Computed values

At the r2SCAN+rVV10 level, a surface N atom (bonded to 4 Ga; 0.1 Å below the adsorbate-free surface's top heavy atom) beside reacted NF3 (split into N2 (with N from the slab, on Ga) and 3 × F (on Ga)) on bare GaN(10-10) surface (1.01 nm⁻² coverage) (remark: other products may be lower) shows a minimum bond distance r_min(N–Ga) of 1.88 Å and a longest N–Ga bond of 2.17 Å.
At the LAK on r2SCAN geometries level, an O atom (of a hydroxyl; neighbours Ga at 1.88 Å (which has 5 O), In at 2.59 Å (6 O); H at 0.968 Å; 0.97 Å from the defect) at interstitial H (charge +1; as a hydroxyl; nearest metals Ga at 2.4 Å, Zn at 2.6 Å, In at 3.0 Å, Ga at 3.1 Å and Zn at 3.3 Å) in amorphous In-Ga-Zn oxide (In:Ga:Zn = 1:3:2) (remark: such values missed their lab check; a learned potential made the glass; the sign means little, as η is near 1) shows a ¹⁷O quadrupolar coupling constant C_Q of 7.08 MHz and an EFG asymmetry parameter η of 0.95.
At the HSE level, Sr at the Hf position in hafnium(IV) oxide (space group Pca2_1, no. 29) (charge -1, spin 1/2, about C1 symmetry, nucleus: Hf with 7 O at 2.02 to 2.27 Å, 4.0 Å from the atom with the most spin) (remark: this charge is never the stable one; the electron may be partly the host's own; the isotropic part lacks core polarization) shows a ¹⁷⁷Hf principal hyperfine coupling constant (smallest in magnitude) of 12.1 MHz, a ¹⁷⁷Hf HFC principal value Aii (second largest in magnitude) of 12.3 MHz and a ¹⁷⁷Hf HFC principal value Aii (greatest in magnitude) of 26.5 MHz.
According to optB86b-vdW on r2SCAN geometries, vacancy-mediated migration of La in RuTi (space group Pm-3m, no. 221) (solute La substituted for Ru plus an Ru vacancy as the starting pair, whose minimum-energy configuration has La on the Ti site, rich conditions bounded by the pure elements or by vacancies forming spontaneously, ignoring competing phases) (remark: the same calculation in r2SCAN missed its lab check; a structure wasn't relaxed in its final electronic state; may not be converged with the cell's size; an upper bound; diffusion in real samples may be far faster) has an activation energy of diffusion with equilibrium vacancies, Ru-rich of 5.79 eV and an activation energy of diffusion with equilibrium vacancies, Ti-rich of 4.27 eV.
According to r2SCAN+rVV10, polar o-phase Hf0.5Zr0.5O2 (Pca21, No. 29) with Se at an anion-site fraction of 3.12% (σ = 0, Hf16Zr16O62Se2 SQS (one configuration), homogeneous P reversal through P4_2/nmc) (remark: the tetragonal structure is distorted) has an average relative displacement of anions and cations on polarization reversal of 0.679 Å and a mean effective charge of an anion over its switching displacement of -1.95 e.
According to r2SCAN+rVV10//rev-vdW-DF2, the dissociation of adsorbed HCHO to adsorbed CH2 and O on Mo(110) with 2.3 preadsorbed acetylacetonate ligands per nm² (1.75 nm² cell, acac: acetylacetonate) (remark: the same calculation in rev-vdW-DF2 missed its lab check on clean surfaces' barriers; the layer has a lower arrangement that the search missed) has a forward activation barrier from the adsorbed reactant of 0.54 eV.
At the r2SCAN+rVV10 level, the band of the C-H stretch of CH3 bonded to N (the 2nd highest in wavenumber of 3 such; one mode per cell) at the reacting site after the step Ti(NMe2)4 → Ti(NMe2)3* + NMe2* on Ru(0001) covered by a quarter monolayer of hcp-hollow O in a (2×2) structure (cell area 1.0 nm²) (remark: not checked against measurements; the product may have lower forms) shows an IR intensity per cell with the field normal to the surface of 2.2 km/mol.
At the GGA-PBEsol level, Sn_3 on O-terminated TiN(111), O filling every site of the next N layer (minimum-energy configuration found, non-reacted with the surface) (remark: the same calculation in r2SCAN+rVV10 missed its lab check; the program warned about an electronic state; an idealized termination) shows an E_bind per atom, free-atom reference (positive = stable) of 2.84 eV.
According to DD-r2SCAN, W on C's site in C (space group Fd-3m) (net spin 1 μB at charge -1 and 0 μB at charge -2, in a metastable form at charge -1) has a mass-weighted displacement ΔQ between charge states -1 and -2 of 1.66 amu^½ Å and a largest shift in atomic position between the relaxed -1 and -2 charge states of 0.11 Å.
At the HSE06 at r2SCAN's lattice level, a N–vacancy defect pair (N_O–V_O) in red copper oxide (space group Pn-3m, no. 224) (charge -1, Cs but nearly C3v symmetry, local vibrational mode: the 2nd highest of 3) (remark: its lab check passed, but had no case like this; the structure may be metastable in r2SCAN) shows a harmonic vibrational wavenumber of 697 cm⁻¹.
According to optB86b-vdW on r2SCAN geometries, vacancy-mediated migration of Al in ruthenium monosilicide (space group Pm-3m, no. 221) (on the Ru sublattice, in a pair with one Ru vacancy) (remark: the same calculation in r2SCAN missed its lab check; may not be converged with the cell's size; an upper bound) has an activation energy for diffusion with a frozen-in vacancy concentration of 3.38 eV.
According to PBEsol ΔSCF on r2SCAN+rVV10 geometries, a Cl atom (in Cl3Ge; bonded to Ge) of reacted GeCl4 (split into Cl3Ge (on O and Zr) and Cl (on Zr)) on bare m-ZrO2(-111) surface (0.75 nm⁻² coverage) (remark: not checked against measurements; other products may be lower) has a Cl 2p3/2 core-electron binding energy shift (ΔCEBE) relative to Cl bound to Ge in an isolated GeCl4 molecule of -1.07 eV.
At the r2SCAN+rVV10 level, an O vacancy near the interface of amorphous Al2O3 on monolayer MoS2 (6.2 Å into the amorphous Al2O3 from interface 1, total charge +1, reaction: H in the O vacancy → the vacancy + H on a nearby anion) (remark: one path at one site in one model; not checked against measurements) shows a forward activation energy of 3.05 eV, a backward barrier of 0.77 eV and a reaction energy, ΔE of 2.28 eV.
According to LDA, ZnS in the flat-layer P6_3/mmc-type hexagonal structure (planarity imposed), 50% of cation sites occupied by Cd (fully relaxed, single Zn24Cd24S48 SQS) (remark: not checked against measurements) has an energy relative to the wurtzite phase of 271.1 meV per formula unit.
According to harmonic transition-state theory on r2SCAN+rVV10//rev-vdW-DF2, the reaction Ni(CH2CHCH2)(Cp)* → Ni(cyclo[CCHCHCHCH])(CH2CHCH2)* + H* on Ni/Si-terminated NiSi(111) precovered with 3.5 CH3 per nm² (surface cell area 1.16 nm²) (remark: the same calculation in rev-vdW-DF2 missed its lab check on clean surfaces' barriers; the barrier may be far too high, as the path may not begin at the reactant's lowest pose; the layer rearranges into a higher form than its reference, and a lower one may exist; may be too fast, as any rise to the separated fragments isn't counted) has a log10 γ (reaction probability per gas-phase collision with the surface, no blocking by the layer, 300 °C) of -4.5.
According to r²SCAN, Al substituting for Cu at the coincidence interface of Al-terminated θ-CuAl2(001) with Ta-terminated WC-type TaN(0001) (most open Cu site, antisite substitution, antisite density 1 per 1.08 nm², matching ratio 3:15 surface cells, θ = 15°, TaN strain of 0.1% and -3.7%) (remark: not checked against measurements; an idealized interface, with no sites tried inside the TaN) has a solute binding energy relative to a substitutional site in bulk CuAl2, negative if bound of -0.47 eV.
At the PBEsol on HSE06 geometries level, P on Ge's site next to P on Si's site in zinc-blende SiGe (space group F-43m) (an ordered alloy, charge +1, spin 1/2, about C3v symmetry, nucleus: Si with 4 Ge at 2.39 to 2.40 Å, 3.87 Å from the atom with the most spin, mean of 3 alike) shows a spin-up minus spin-down electron count in the atom's Voronoi cell of 0.021 electrons.
According to r²SCAN, W-site B in amorphous WN (mean across local environments, one per site) (remark: not checked against measurements; a learned potential made the glass; some hops differ from the host atom's; only 1 site gave a value; sites were chosen for an easy hop of the host's atom) has a ΔQ relative to W self-diffusion (ΔEm − Eb, vacancy mechanism, Eb > 0 for attraction) of 1.18 eV.
At the RPBE level, a single Bi adatom on Ag(100) (remark: the same calculation in r2SCAN+rVV10 missed its lab check on metal adatoms) shows an adsorption energy relative to the free atom (negative = bound) of -2.275 eV.
According to binary-encounter-Bethe (BEB) theory on Hartree-Fock orbitals with an ωB97M-V threshold, gaseous AlEt2Cl (name: chlorodiethylaluminium) (remark: this method missed its lab check) has a peak total electron-impact ionisation cross-section of 17.2 Å².
According to HSE, Gd at the Ti position in anatase titanium(IV) oxide (space group I4_1/amd, no. 141) (using elemental reference phases for the atomic chemical potentials) (remark: a hybrid suits this metal reservoir poorly; the guest's 4f shell is frozen; not checked against measurements) has a defect formation energy with EF halfway between the VBM and CBM of 2.15 eV, a favoured charge state with the Fermi energy at the middle of the band gap of -1 e, a formation energy at the VBM for charge state +2 of 0.75 eV, a formation energy at the VBM for charge state +1 of 1.64 eV and a formation energy at the VBM for charge state -1 of 3.99 eV.
At the r2SCAN+rVV10//rev-vdW-DF2 level, atomic H on Al-terminated RuAl(100) with 13.6 H per nm² preadsorbed (surface cell area 1.61 nm²) (remark: the same calculation in rev-vdW-DF2 missed its lab check on clean surfaces; the clean surface's cell may differ in width) shows a change in adsorption energy relative to the clean surface (positive = weaker binding) of -0.08 eV.
At the rev-vdW-DF2 on r2SCAN+rVV10 geometries level, one Mg atom on free-standing monolayer 1T-HfSe2 with two Se vacancies, one in each face and as close as they can be (remark: the same calculation in r2SCAN+rVV10 missed its lab check; the empty opening is metastable) shows a binding energy at the most stable site, relative to the free atom (positive = bound) of 1.38 eV, a transition-state energy relative to the isolated atom, for passage through the sheet of -0.37 eV, a relative energy of the deepest site (zero: adatom on pristine sheet) of -0.29 eV and a transition-state energy for passing through the sheet, relative to an adatom on the pristine sheet of 0.72 eV.
According to B3LYP-D4/C-PCM with 12 explicit outer waters, [Bi(NH3)3(H2O)5]3+ in water (singlet complex with a dodecahedral structure) has a Bi–NH₃ distance (mean) of 2.429 Å, an average Bi–OH₂ bond length of 2.726 Å, a number of H-bonds donated to outer-shell waters of 15 and a total number of HBs accepted from the outer solvating waters of 5.